The recoil ejection of H from the surface of (100) silicon substrate, originally bare with buckled dimers in a p(2×2) pattern, that has taken up 0.8 × 10¹⁴ HF/cm² (kick along the outward normal to the H atom, which has 1 H-Si bond to the surface and lies 0.07 Å below the highest atom, 1.18 nm² cell at 0 K) was studied in r2SCAN molecular dynamics (remark: this method missed its lab check on differences between elements' cohesive energies; from the kinematics of one elastic head-on hit from behind, so not a sputtering threshold), where its He ion energy required to give the threshold recoil in a head-on elastic collision equals 5.55 eV, its Ne ion energy required to give the threshold recoil in a head-on elastic collision equals 19.7 eV, its Ar ion energy required to give the threshold recoil in a head-on elastic collision equals 37.2 eV, its Kr ion energy required to give the threshold recoil in a head-on elastic collision equals 76.0 eV, its Xe ion energy required to give the threshold recoil in a head-on elastic collision equals 118 eV and its lowest primary electron energy able to impart the threshold recoil equals 1.64 keV.
The recoil ejection of F from the surface of rearranged form of amorphous SiO2 with F (kick along the outward normal to the F atom, which has 1 F-Si bond to the surface and is outermost, 1.45 nm² cell at 0 K) was studied in r2SCAN molecular dynamics (remark: not checked against measurements; a learned potential made the glass; from the kinematics of one elastic head-on hit from behind, so not a sputtering threshold), where its He ion energy required to give the threshold recoil in a head-on elastic collision equals 14.9 eV, its Ne ion energy required to give the threshold recoil in a head-on elastic collision equals 8.58 eV, its Ar ion energy required to give the threshold recoil in a head-on elastic collision equals 9.81 eV, its Kr ion energy required to give the threshold recoil in a head-on elastic collision equals 14.2 eV, its Xe ion energy required to give the threshold recoil in a head-on elastic collision equals 19.4 eV and its lowest primary electron energy able to impart the threshold recoil equals 69.5 keV.